- Sr9In3N2 [P-3m1]: r2SCAN meta-GGA G-modulus 22.9 GPa, E-modulus 54.6 GPa, Poisson's ratio ν 0.19, D_calc 4.19 g/cm^3, incompressibility K 29.4 GPa, AU 0.15
- Sr4Al5Si6 [Cmc21]: r2SCAN meta-GGA formation energy -0.32 eV per atom
- Ca5Pd4Ag [P4/mmm, tetragonal]: r2SCAN meta-GGA n(Pd 4d) per atom summed over filled states 9.7, Pd 4d-band center vs. EF (occupied states) -2.72 eV, n(Ag 4d) per atom summed over filled states 9.9, Ag 4d-band center vs. EF (occupied states) -5.02 eV
- La3Co3Sb [P21/m, monoclinic]: r2SCAN meta-GGA n(La 5d) per atom summed over filled states 2.3, La 5d-band center vs. EF (occupied states) -1.77 eV, n(La 4f) per atom summed over filled states 0.2, La 4f-band center vs. EF (occupied states) -1.34 eV, n(Co 3d) per atom summed over filled states 7.7, Co 3d-band center vs. EF (occupied states) -2.44 eV
- CaAgAu2 [Pmmn, orthorhombic]: r2SCAN meta-GGA Ca 3d projected DOS at the Fermi level (states/eV per Ca atom) 0.33, Ag 4d projected DOS at the Fermi level (states/eV per Ag atom) 0.029, Au 5d projected DOS at the Fermi level (states/eV per Au atom) 0.049
- C10H13CuN3O7 [P-1]: r²SCAN+rVV10 first-neighbor distance r(H–O) 0.97 angstrom, first-neighbor distance r(N–H) 1.04 angstrom, first-neighbor distance r(H–C) 1.08 angstrom, first-neighbor distance r(C–O) 1.23 angstrom, first-neighbor distance r(N–C) 1.33 angstrom, first-neighbor distance r(N–Cu) 1.96 angstrom
- Cu2ZnSiSe2S2 [C2, monoclinic]: GW (G0W0@r²SCAN) quasiparticle weight at the valence band maximum 0.72, quasiparticle renormalization factor Z at the CBM 0.79
- Pd6InAs [P4/mmm, tetragonal]: r2SCAN meta-GGA Pd 4d projected DOS at the Fermi level (states/eV per Pd atom) 0.31, In 5s projected DOS at the Fermi level (states/eV per In atom) 0.076, In 5p projected DOS at the Fermi level (states/eV per In atom) 0.059, As 4s projected DOS at the Fermi level (states/eV per As atom) 0.003, As 4p projected DOS at the Fermi level (states/eV per As atom) 0.20
- Sc3RhGa3Si2 [P-62m, hexagonal]: r2SCAN meta-GGA absorption cross section per unit volume of a small sphere in water from 400 to 700 nm 9.5 μm²/μm³, absorption cross section per unit volume of a small sphere in water from 700 to 1350 nm 3.8 μm²/μm³
- AcZnGeH [P3m1, trigonal]: r²SCAN + SOC spin-splitting energy ΔE (VB) 2 meV, linear-in-k valence-band spin-splitting parameter 0.13 eV Å, spin-orbit-induced spin splitting in the conduction band 1 meV, SOC-induced spin-splitting parameter α (conduction band) 0.18 eV Å
- Al4SbAs3 [P-43m]: r²SCAN+rVV10 B/G 1.75, speed of longitudinal sound waves 5.68 km/s, transverse sound velocity 3.23 km/s, average sound speed v_avg 3.60 km/s, θD 370 K, minimum lattice thermal conductivity κ_min 0.81 W/m·K
- KGaH3BP2O10 [C2/c, monoclinic]: r²SCAN shifted to the HSE06 gap long-wavelength index of refraction 1.59, optical permittivity ε_opt 2.54, n at 589 nm 1.60, optical birefringence (λ → ∞) 0.042, Δn(589 nm) 0.043, Vd 89
- Sc4ZrZn5 [P4/mmm]: r2SCAN meta-GGA first-neighbor distance r(Sc–Zn) 2.86 angstrom, first-neighbor distance r(Zr–Zn) 2.90 angstrom
- HfNb4Sb4 [I4/m, tetragonal]: r2SCAN meta-GGA EFG Vzz (Hf) -16.4 ×10²¹ V/m², Hf-site field-gradient asymmetry parameter 0.00, abs(CQ) for Hf 1335 MHz, position of the highest-frequency peak in the hafnium NQR spectrum 286 MHz, EFG Vzz (Nb) -4.47 ×10²¹ V/m², Nb-site field-gradient asymmetry parameter 0.42
- Co3Ni [R-3m]: r2SCAN meta-GGA n(Co 3d) per atom summed over filled states 7.8, Co 3d-band center vs. EF (occupied states) -2.94 eV, n(Ni 3d) per atom summed over filled states 8.8, Ni 3d-band center vs. EF (occupied states) -2.41 eV
- Sr6TeSe5 [C2/m, monoclinic]: r²SCAN+rVV10 C44 37.6 GPa, C55 37.8 GPa, C66 29.5 GPa, C15 -11.5 GPa, C25 11.4 GPa, C35 -0.1 GPa